First-principles data

| Formula | Symmetry | System | Functional | Electron affinity [eV] |
|---|---|---|---|---|
| YHOSe | P21/m | (010) surface, 17.8 Å film | r²SCAN+D3(BJ) | 2.25 |